compound, space group, case, theory, remark, E_form [eV per atom]
La4BiAsSe2, P2/m, -, r²SCAN, -, -1.92
Mg2HfO4, C2/m, -, GGA-PBEsol, -, -3.02
Sr3Ga2As4, C2/m, -, DFT-LDA, doubtful: it includes the strain energy of another functional's geometry, -0.91
TaW2Mo, Fm-3m, -, r2SCAN+SOC, -, -0.07
Sc8Si, I4/mmm, -, HSE, -, -0.09
Co4ZnAl5, P4/mmm, -, MACE-MPA-0 (machine-learned potential), -, -0.47
LiYPo2, R-3m, -, r²SCAN, -, -1.27
Hf3TiCr2Si4, Amm2, -, GGA-PBEsol, -, -0.68
Fe8Co2Si, C2/m, -, OFR2, doubtful: it includes the strain energy of another functional's geometry, -0.10
Pb4SnS2Se3, Cm, -, TM, doubtful: it includes the strain energy of another functional's geometry, -0.55
HfZrS3Se, C2/m, "sheet, 1 layer", r2SCAN+D3(BJ), -, -1.72
TiSb2P2, Amm2, -, GGA-PBEsol, -, -0.23
HfZrTa2Se8, C2/m, "free-standing 2D crystal, layer count 1", optB88-vdW, doubtful: it includes the strain energy of another functional's geometry, -1.02
FeRuAl6, Pmn2_1, -, DFT-LDA, doubtful: it includes the strain energy of another functional's geometry, -0.43
BaCaCdAs2, Cmc21, -, PET-OMat-S (machine-learned potential), -, -0.97
Zr3Pt3AlGa2, Amm2, -, HSE, doubtful: it includes the strain energy of another functional's geometry, -1.18